LaNa₃Se₆Y₂ (#12) was studied in r2SCAN+rVV10 shifted to the HSE06 gap, where its optical absorption edge at 1 μm⁻¹ (direct transitions only) equals 3.47 eV, its calculated energy difference ΔE (absorption onset minus band gap) equals 0.70 eV, its optical absorption edge at 10 μm⁻¹ (direct transitions only) equals 3.61 eV, its 589 nm absorption coefficient due to k-conserving transitions equals 0.00 per μm and its limiting efficiency of a 0.5-micrometre-thick solar cell based on the direct absorption spectrum equals 1.4 %.

Within r2SCAN shifted to the HSE06 gap, F₆K₃Tm (#14) (remark: 4f levels left out) is found to have an optical absorption edge at 1 μm⁻¹ (direct transitions only) of 8.90 eV, a calculated energy difference ΔE (absorption onset minus band gap) of 0.14 eV, an optical absorption edge at 10 μm⁻¹ (direct transitions only) of 9.58 eV, a 589 nm absorption coefficient due to k-conserving transitions of 0.00 per μm and a limiting efficiency of a 0.5-micrometre-thick solar cell based on the direct absorption spectrum of 0.0 %.

Within r2SCAN shifted to the HSE06 gap, MgGeO3 (Pmma) is found to have an optical absorption edge at 1 μm⁻¹ (direct transitions only) of 4.61 eV, a calculated energy difference ΔE (absorption onset minus band gap) of 0.66 eV, an optical absorption edge at 10 μm⁻¹ (direct transitions only) of 5.64 eV, a 589 nm absorption coefficient due to k-conserving transitions of 0.00 per μm and a limiting efficiency of a 0.5-micrometre-thick solar cell based on the direct absorption spectrum of 0.0 %.

Within r2SCAN+rVV10 shifted to the HSE06 gap, C7H5MgNO5 (P21/c) is found to have an optical absorption edge at 1 μm⁻¹ (direct transitions only) of 4.64 eV, a calculated energy difference ΔE (absorption onset minus band gap) of 0.07 eV, an optical absorption edge at 10 μm⁻¹ (direct transitions only) of 4.91 eV, a 589 nm absorption coefficient due to k-conserving transitions of 0.00 per μm and a limiting efficiency of a 0.5-micrometre-thick solar cell based on the direct absorption spectrum of 0.0 %.

Within r2SCAN+U shifted to the HSE06 gap, BaCoLa₂O₅ (#71) is found to have an optical absorption edge at 1 μm⁻¹ (direct transitions only) of 3.93 eV, a calculated energy difference ΔE (absorption onset minus band gap) of 0.88 eV, an optical absorption edge at 10 μm⁻¹ (direct transitions only) of 5.00 eV, a 589 nm absorption coefficient due to k-conserving transitions of 0.00 per μm and a limiting efficiency of a 0.5-micrometre-thick solar cell based on the direct absorption spectrum of 0.4 %.

Within r2SCAN shifted to the HSE06 gap, Ge₂O₇Y₂ (#96) is found to have an optical absorption edge at 1 μm⁻¹ (direct transitions only) of 5.87 eV, a calculated energy difference ΔE (absorption onset minus band gap) of 0.04 eV, an optical absorption edge at 10 μm⁻¹ (direct transitions only) of 6.72 eV, a 589 nm absorption coefficient due to k-conserving transitions of 0.00 per μm and a limiting efficiency of a 0.5-micrometre-thick solar cell based on the direct absorption spectrum of 0.0 %.

Within r2SCAN+rVV10 shifted to the HSE06 gap, matlockite-type BaBrF (#129) is found to have an optical absorption edge at 1 μm⁻¹ (direct transitions only) of 6.85 eV, a calculated energy difference ΔE (absorption onset minus band gap) of 0.79 eV, an optical absorption edge at 10 μm⁻¹ (direct transitions only) of 7.23 eV, a 589 nm absorption coefficient due to k-conserving transitions of 0.00 per μm and a limiting efficiency of a 0.5-micrometre-thick solar cell based on the direct absorption spectrum of 0.0 %.

O₈Pb₅Te (#14) was studied in r2SCAN shifted to the HSE06 gap, where its optical absorption edge at 1 μm⁻¹ (direct transitions only) equals 3.53 eV, its calculated energy difference ΔE (absorption onset minus band gap) equals 0.35 eV, its optical absorption edge at 10 μm⁻¹ (direct transitions only) equals 3.85 eV, its 589 nm absorption coefficient due to k-conserving transitions equals 0.00 per μm and its limiting efficiency of a 0.5-micrometre-thick solar cell based on the direct absorption spectrum equals 1.2 %.

PaPmS₆Sr₂ (#14) was studied in r2SCAN+rVV10 shifted to the HSE06 gap (remark: 4f levels left out), where its optical absorption edge at 1 μm⁻¹ (direct transitions only) equals 3.34 eV, its calculated energy difference ΔE (absorption onset minus band gap) equals 0.15 eV, its optical absorption edge at 10 μm⁻¹ (direct transitions only) equals 3.47 eV, its 589 nm absorption coefficient due to k-conserving transitions equals 0.00 per μm and its limiting efficiency of a 0.5-micrometre-thick solar cell based on the direct absorption spectrum equals 2.1 %.

CoO₉Ra₃Ta₂ (#164) was studied in r2SCAN+U shifted to the HSE06 gap, where its optical absorption edge at 1 μm⁻¹ (direct transitions only) equals 4.48 eV, its calculated energy difference ΔE (absorption onset minus band gap) equals 0.46 eV, its optical absorption edge at 10 μm⁻¹ (direct transitions only) equals 5.30 eV, its 589 nm absorption coefficient due to k-conserving transitions equals 0.00 per μm and its limiting efficiency of a 0.5-micrometre-thick solar cell based on the direct absorption spectrum equals 0.0 %.

AlCeH₆ (#166) was studied in r2SCAN shifted to the HSE06 gap, where its optical absorption edge at 1 μm⁻¹ (direct transitions only) equals 3.25 eV, its optical absorption edge at 10 μm⁻¹ (direct transitions only) equals 5.34 eV and its 589 nm absorption coefficient due to k-conserving transitions equals 0.00 per μm.

Within r2SCAN shifted to the HSE06 gap + spin-orbit coupling, Cs₂F₅OTlZr (#107) is found to have an optical absorption edge at 1 μm⁻¹ (direct transitions only) of 5.25 eV, a calculated energy difference ΔE (absorption onset minus band gap) of 0.18 eV, an optical absorption edge at 10 μm⁻¹ (direct transitions only) of 5.33 eV, a 589 nm absorption coefficient due to k-conserving transitions of 0.00 per μm and a limiting efficiency of a 0.5-micrometre-thick solar cell based on the direct absorption spectrum of 0.0 %.

Ga₁₁La₆O₂₈Ta (#5) was studied in r2SCAN shifted to the HSE06 gap, where its optical absorption edge at 1 μm⁻¹ (direct transitions only) equals 5.43 eV, its calculated energy difference ΔE (absorption onset minus band gap) equals 0.12 eV, its optical absorption edge at 10 μm⁻¹ (direct transitions only) equals 5.87 eV, its 589 nm absorption coefficient due to k-conserving transitions equals 0.00 per μm and its limiting efficiency of a 0.5-micrometre-thick solar cell based on the direct absorption spectrum equals 0.0 %.

Within r2SCAN shifted to the HSE06 gap, MgSO4 (Pnma) is found to have an optical absorption edge at 1 μm⁻¹ (direct transitions only) of 9.12 eV, a calculated energy difference ΔE (absorption onset minus band gap) of 1.28 eV, an optical absorption edge at 10 μm⁻¹ (direct transitions only) of 9.88 eV, a 589 nm absorption coefficient due to k-conserving transitions of 0.00 per μm and a limiting efficiency of a 0.5-micrometre-thick solar cell based on the direct absorption spectrum of 0.0 %.

C20H28CuNa2O26 (C2/m) was studied in r2SCAN+rVV10 shifted to the HSE06 gap, where its optical absorption edge at 1 μm⁻¹ (direct transitions only) equals 5.45 eV, its calculated energy difference ΔE (absorption onset minus band gap) equals 1.87 eV, its optical absorption edge at 10 μm⁻¹ (direct transitions only) equals 5.53 eV, its 589 nm absorption coefficient due to k-conserving transitions equals 0.00 per μm and its limiting efficiency of a 0.5-micrometre-thick solar cell based on the direct absorption spectrum equals 0.0 %.

Within r2SCAN+rVV10 shifted to the HSE06 gap, C₉H₁₅NO (#4) is found to have an optical absorption edge at 1 μm⁻¹ (direct transitions only) of 6.51 eV, a calculated energy difference ΔE (absorption onset minus band gap) of 0.10 eV, an optical absorption edge at 10 μm⁻¹ (direct transitions only) of 6.65 eV, a 589 nm absorption coefficient due to k-conserving transitions of 0.00 per μm and a limiting efficiency of a 0.5-micrometre-thick solar cell based on the direct absorption spectrum of 0.0 %.

C17H12N2O3 (Cc) was studied in r2SCAN+rVV10 shifted to the HSE06 gap, where its optical absorption edge at 1 μm⁻¹ (direct transitions only) equals 3.18 eV, its calculated energy difference ΔE (absorption onset minus band gap) equals 0.20 eV, its optical absorption edge at 10 μm⁻¹ (direct transitions only) equals 3.31 eV, its 589 nm absorption coefficient due to k-conserving transitions equals 0.00 per μm and its limiting efficiency of a 0.5-micrometre-thick solar cell based on the direct absorption spectrum equals 3.0 %.

C₄H₈CdCl₂N₈ (#14) was studied in r2SCAN+rVV10 shifted to the HSE06 gap, where its optical absorption edge at 1 μm⁻¹ (direct transitions only) equals 5.63 eV, its calculated energy difference ΔE (absorption onset minus band gap) equals 0.37 eV, its optical absorption edge at 10 μm⁻¹ (direct transitions only) equals 5.79 eV, its 589 nm absorption coefficient due to k-conserving transitions equals 0.00 per μm and its limiting efficiency of a 0.5-micrometre-thick solar cell based on the direct absorption spectrum equals 0.0 %.

C₅H₁₀N₂O₇P₂ (#2) was studied in r2SCAN+rVV10 shifted to the HSE06 gap, where its optical absorption edge at 1 μm⁻¹ (direct transitions only) equals 6.17 eV, its calculated energy difference ΔE (absorption onset minus band gap) equals 0.04 eV, its optical absorption edge at 10 μm⁻¹ (direct transitions only) equals 6.35 eV, its 589 nm absorption coefficient due to k-conserving transitions equals 0.00 per μm and its limiting efficiency of a 0.5-micrometre-thick solar cell based on the direct absorption spectrum equals 0.0 %.

brownmillerite Fe₂O₅Sr₂ (#57) was studied in r2SCAN+U shifted to the HSE06 gap, where its optical absorption edge at 1 μm⁻¹ (direct transitions only) equals 3.59 eV, its calculated energy difference ΔE (absorption onset minus band gap) equals 0.33 eV, its optical absorption edge at 10 μm⁻¹ (direct transitions only) equals 4.10 eV, its 589 nm absorption coefficient due to k-conserving transitions equals 0.00 per μm and its limiting efficiency of a 0.5-micrometre-thick solar cell based on the direct absorption spectrum equals 1.1 %.

Within r2SCAN shifted to the HSE06 gap, O₇P₂Si (#14) is found to have an optical absorption edge at 1 μm⁻¹ (direct transitions only) of 8.74 eV, a calculated energy difference ΔE (absorption onset minus band gap) of 1.24 eV, an optical absorption edge at 10 μm⁻¹ (direct transitions only) of 9.30 eV, a 589 nm absorption coefficient due to k-conserving transitions of 0.00 per μm and a limiting efficiency of a 0.5-micrometre-thick solar cell based on the direct absorption spectrum of 0.0 %.

BaBr₂·2H₂O (#15) was studied in r2SCAN shifted to the HSE06 gap, where its optical absorption edge at 1 μm⁻¹ (direct transitions only) equals 5.75 eV, its calculated energy difference ΔE (absorption onset minus band gap) equals 0.04 eV, its optical absorption edge at 10 μm⁻¹ (direct transitions only) equals 6.56 eV, its 589 nm absorption coefficient due to k-conserving transitions equals 0.00 per μm and its limiting efficiency of a 0.5-micrometre-thick solar cell based on the direct absorption spectrum equals 0.0 %.

phosgenite (CCl₂O₃Pb₂) was studied in r2SCAN shifted to the HSE06 gap + spin-orbit coupling, where its optical absorption edge at 1 μm⁻¹ (direct transitions only) equals 3.97 eV, its calculated energy difference ΔE (absorption onset minus band gap) equals 0.16 eV, its optical absorption edge at 10 μm⁻¹ (direct transitions only) equals 4.32 eV, its 589 nm absorption coefficient due to k-conserving transitions equals 0.00 per μm and its limiting efficiency of a 0.5-micrometre-thick solar cell based on the direct absorption spectrum equals 0.1 %.

Within r2SCAN+U shifted to the HSE06 gap, Ba₂Fe₄O₁₁Sm₂ (#65) (remark: 4f levels left out) is found to have an optical absorption edge at 1 μm⁻¹ (direct transitions only) of 3.63 eV, a calculated energy difference ΔE (absorption onset minus band gap) of 0.26 eV, an optical absorption edge at 10 μm⁻¹ (direct transitions only) of 3.76 eV, a 589 nm absorption coefficient due to k-conserving transitions of 0.00 per μm and a limiting efficiency of a 0.5-micrometre-thick solar cell based on the direct absorption spectrum of 0.7 %.

Within r2SCAN shifted to the HSE06 gap, BrLaMoO₄ (#7) is found to have an optical absorption edge at 1 μm⁻¹ (direct transitions only) of 3.74 eV, a calculated energy difference ΔE (absorption onset minus band gap) of 0.63 eV, an optical absorption edge at 10 μm⁻¹ (direct transitions only) of 4.56 eV, a 589 nm absorption coefficient due to k-conserving transitions of 0.00 per μm and a limiting efficiency of a 0.5-micrometre-thick solar cell based on the direct absorption spectrum of 0.8 %.

AgCsMnTe₂ (#67) was studied in r2SCAN+rVV10 shifted to the HSE06 gap, where its optical absorption edge at 1 μm⁻¹ (direct transitions only) equals 2.86 eV, its calculated energy difference ΔE (absorption onset minus band gap) equals 0.28 eV, its optical absorption edge at 10 μm⁻¹ (direct transitions only) equals 3.11 eV, its 589 nm absorption coefficient due to k-conserving transitions equals 0.00 per μm and its limiting efficiency of a 0.5-micrometre-thick solar cell based on the direct absorption spectrum equals 5.8 %.

BaCa₂N₄W (#61) was studied in r2SCAN shifted to the HSE06 gap, where its optical absorption edge at 1 μm⁻¹ (direct transitions only) equals 3.68 eV, its calculated energy difference ΔE (absorption onset minus band gap) equals 0.03 eV, its optical absorption edge at 10 μm⁻¹ (direct transitions only) equals 3.81 eV, its 589 nm absorption coefficient due to k-conserving transitions equals 0.00 per μm and its limiting efficiency of a 0.5-micrometre-thick solar cell based on the direct absorption spectrum equals 0.6 %.

Within r2SCAN shifted to the HSE06 gap + spin-orbit coupling, La3BiO4Cl4 (Amm2) is found to have an optical absorption edge at 1 μm⁻¹ (direct transitions only) of 4.57 eV, a calculated energy difference ΔE (absorption onset minus band gap) of 0.16 eV, an optical absorption edge at 10 μm⁻¹ (direct transitions only) of 4.63 eV, a 589 nm absorption coefficient due to k-conserving transitions of 0.00 per μm and a limiting efficiency of a 0.5-micrometre-thick solar cell based on the direct absorption spectrum of 0.0 %.

Within r2SCAN+U shifted to the HSE06 gap, O₄SmU (#166) (remark: 4f levels left out) is found to have an optical absorption edge at 1 μm⁻¹ (direct transitions only) of 2.97 eV, a calculated energy difference ΔE (absorption onset minus band gap) of 0.23 eV, an optical absorption edge at 10 μm⁻¹ (direct transitions only) of 4.77 eV, a 589 nm absorption coefficient due to k-conserving transitions of 0.00 per μm and a limiting efficiency of a 0.5-micrometre-thick solar cell based on the direct absorption spectrum of 4.3 %.

Within r2SCAN+rVV10 shifted to the HSE06 gap, GdRbSSe (#160) is found to have an optical absorption edge at 1 μm⁻¹ (direct transitions only) of 3.27 eV, a calculated energy difference ΔE (absorption onset minus band gap) of 0.39 eV, an optical absorption edge at 10 μm⁻¹ (direct transitions only) of 3.57 eV, a 589 nm absorption coefficient due to k-conserving transitions of 0.00 per μm and a limiting efficiency of a 0.5-micrometre-thick solar cell based on the direct absorption spectrum of 2.7 %.

C₁₆H₁₆N₂ (#14) was studied in r2SCAN+rVV10 shifted to the HSE06 gap, where its optical absorption edge at 1 μm⁻¹ (direct transitions only) equals 3.17 eV, its calculated energy difference ΔE (absorption onset minus band gap) equals 0.02 eV, its optical absorption edge at 10 μm⁻¹ (direct transitions only) equals 3.27 eV, its 589 nm absorption coefficient due to k-conserving transitions equals 0.00 per μm and its limiting efficiency of a 0.5-micrometre-thick solar cell based on the direct absorption spectrum equals 3.0 %.

Ca₄MgN₆Si₂ (#70) was studied in r2SCAN shifted to the HSE06 gap, where its optical absorption edge at 1 μm⁻¹ (direct transitions only) equals 4.07 eV, its calculated energy difference ΔE (absorption onset minus band gap) equals 0.43 eV, its optical absorption edge at 10 μm⁻¹ (direct transitions only) equals 4.36 eV, its 589 nm absorption coefficient due to k-conserving transitions equals 0.00 per μm and its limiting efficiency of a 0.5-micrometre-thick solar cell based on the direct absorption spectrum equals 0.0 %.